When a BaHfN4W(110) slab (space group #11) (7.9 Å thick film) is calculated with PET-OMAD-S (machine-learned potential), the surface energy is 0.88 J/m².
We ran optPBE-vdW on Nb2AuC (space group R3m) and found that its calculated band gap is 0.00 eV.
We ran HSE06 on a Rh3Sc(311) slab (space group #221) (5.8 Å thick film) and found that its work function is 3.96 eV.
We ran r²SCAN on N4NbO2TaY2 (space group #6) (remark: doubtful) and found that its mean electron mass is 1.13 electron masses.
When HfTa2Nb2C5 (space group R-3m) is calculated with PBEsol, the density of states within about 0.4 eV of the Fermi level is 0.294 states/eV per atom.
When La4AgAuSi4 (space group Cm) is calculated with PBEsol, the density of states within about 0.4 eV of the Fermi level is 0.662 states/eV per atom and the energy of mixing from La2AgSi2 and La2AuSi2 in the C2/m structure is 1.571 meV/atom.
When C-site B in AlC2Nb4Sn (space group #187) (1 in every 8 substituted) is calculated with BEEF-vdW, the substitution energy is 0.16 eV.
We ran HSE06 on potassium manganese chloride (space group #2) and found that its calculated widest gap near the Fermi level is 5.530 eV, its calculated gap between filled and empty levels is 5.530 eV and its largest spin moment on one atom is 4.463 μB. Experiment gives KMnCl3 (orthorhombic, Pnma) an ordered moment of 3.78 μB (for Mn, 1.4 K).